A neutral V_Hf center in HfTa2NbC4 in No. 25 (32-atom supercell) was studied in HSE06, where its density of electronic states g(E) within roughly 0.4 eV on either side of the Fermi level equals 0.223 states/eV per atom.
Co5Cu2Al7 in No. 123 was studied in HSE06, where its density of electronic states g(E) within roughly 0.4 eV on either side of the Fermi level equals 0.241 states/eV per atom, its Voigt–Reuss–Hill shear modulus equals 114.9 GPa, its Young's modulus (Voigt–Reuss–Hill average) equals 281.8 GPa, its elastic constant C11 equals 325.0 GPa, its elastic constant C12 equals 103.1 GPa and its elastic constant C13 equals 116.8 GPa.
The (001) surface of LuNbO4 in C2/m (6.7 Å film) was studied in vdW-DF-cx, where its electron affinity equals 3.32 eV.
A neutral Nb_Pt center (next to 2 Nb and 10 Pt) in NbPt7 in No. 12 (supercell of 32 atoms, under platinum-rich conditions) was studied in BEEF-vdW (remark: doubtful: it includes the strain energy of another functional's geometry), where its E_form equals 1.77 eV.
A neutral V_Cr center in CrAg3S4 in No. 121 (32-atom supercell) was studied in r²SCAN (remark: doubtful), where its net spin magnetization integrated over the cell equals 1.178 μB.
Within LDA, Ge substituting for As (next to 3 Pd and 6 Y) in YPdAs in P31m (1 in 9) (remark: doubtful: it includes the strain energy of another functional's geometry) is found to have an energy of substitution of 0.81 eV.
Within r²SCAN, the MgSO4 (110) surface in No. 141 (t_film = 11.6 Å) is found to have a surface formation energy of 0.55 J/m^2.
Within GGA-PBEsol, Ba8Sr6Ir in No. 148 is found to have an atomic volume of 53.4 A^3/atom.
Pb2CdHgSn4Se8 in No. 10 was studied in r²SCAN, where its calculated energy band gap equals 0.00 eV.
Within HSE06, the MgVO3 (110) surface in No. 63 (t_film = 14.0 Å) is found to have a valence band maximum below the vacuum level of 5.75 eV.
Pt substituting for Ta (site 3 of 3) in TaSe2 in P-6m2 (25% Pt) was studied in HSEsol, where its density of electronic states g(E) within roughly 0.4 eV on either side of the Fermi level equals 0.481 states/eV per atom.
Within GGA-PBEsol, Sn substituting for Mg (next to 10 Mg and 2 Ni) in Mg5Ni in P-62m (1 in 30) is found to have a density of electronic states g(E) within roughly 0.4 eV on either side of the Fermi level of 0.405 states/eV per atom.
the Ta3TiC3Si (010) surface in No. 8 (t_film = 7.6 Å) was studied in HSE03, where its vacuum work function equals 3.68 eV.
SrGeN2 in I-42d was studied in TASK, where its electron effective mass equals 0.37 m_e.
Within GGA-PBEsol, the Ag9Cu (110) surface in No. 47 (t_film = 6.9 Å) is found to have a surface formation energy of 1.03 J/m^2.
Within AM05, the MnCuGa (11-20) surface in No. 187 (t_film = 10.2 Å) is found to have a magnetization M of 1.05 μ_B/atom.
Within GGA-PBEsol, the Cs5CuBi2 (11-20) surface in No. 166 (t_film = 16.1 Å) is found to have an electron affinity of 2.03 eV.
ordered Hf0.5Ti0.5Ag in No. 99 was studied in GGA-PBEsol, where its atomic volume equals 17.6 A^3/atom.
A neutral P-on-Ga antisite (next to 4 As) in InGa4P2As3 in I-4m2 (50-atom cell) was studied in GW (G0W0@PBEsol), where its calculated largest eigenvalue gap in the neighborhood of the Fermi level equals 0.645 eV and its calculated ε(lowest unoccupied) − ε(highest occupied) equals 0.483 eV.
A neutral V_Sn center (site 3 of 3) in Sn3Ge4 in No. 2 (supercell of 28 atoms, under germanium-rich conditions) was studied in optPBE-vdW (remark: doubtful: it includes the strain energy of another functional's geometry), where its E_form equals 1.19 eV.
Within GGA-PBEsol, the MgHfNi2Bi2 (110) surface in No. 122 (t_film = 4.4 Å) is found to have a ⟨dNN⟩ of 2.506 angstrom, a height difference between the highest and lowest nuclei in the film of 2.879 angstrom and a closest atom–atom distance of 2.360 angstrom.
Within r2SCAN+rVV10, the CoNi2Te2 (010) surface in No. 72 (t_film = 10.4 Å) is found to have a surface formation energy of 0.59 J/m^2.
Within rigid-ion Morse (force field), the Fe2GeO5 (001) surface in No. 63 (t_film = 4.7 Å) is found to have a surface formation energy of 2.79 J/m^2.
the NbAu2Ag (11-20) surface in No. 160 (t_film = 8.7 Å) was studied in GGA-PBEsol, where its density of electronic states g(E) within roughly 0.2 eV on either side of the Fermi level equals 0.642 states/eV per atom.
Within MS0, a two-dimensional structure of CaSn2O3 in No. 62 (1L nanosheet) is found to have a valence band maximum below the vacuum level of 5.06 eV.
the Ag2CuAl2 (11-20) surface in No. 160 (t_film = 7.1 Å) was studied in r²SCAN, where its density of electronic states g(E) within roughly 0.2 eV on either side of the Fermi level equals 0.334 states/eV per atom.
the TlHfS2Cl (100) surface in No. 11 (t_film = 16.0 Å) was studied in MACE-MPA-0 (machine-learned potential), where its surface formation energy equals 0.13 J/m^2.
Within r²SCAN, the Pt4CuSn (100) surface in No. 12 (t_film = 4.4 Å) is found to have a calculated energy band gap of 0.00 eV.
Within HSE06, a La_Sr center (next to 5 Ga and 2 Ge) in Sr4Ga3Ge in No. 25 (substituted fraction x = 1/16) is found to have an energy of substitution of -0.47 eV.
Within r²SCAN, Sn substituting for Ga in Y3GaS6 in Cmc21 (1 in 4) is found to have an a-axis lattice constant of 10.69 angstrom, a lattice parameter b of 13.32 angstrom, a c-axis length of 6.520 angstrom, a ⟨d⟩ from the doped site to its 4 NNs of 2.533 angstrom and a relative change in volume per atom of 1.200 %.
the ordered Cs0.75Na0.25Te (010) surface in No. 71 (t_film = 12.9 Å) was studied in r2SCAN+D3(BJ), where its calculated lowest direct bandgap equals 0.362 eV.
the Ra2TeF2 (100) surface in No. 139 (t_film = 8.9 Å) was studied in HSE06, where its valence band maximum below the vacuum level equals 2.72 eV.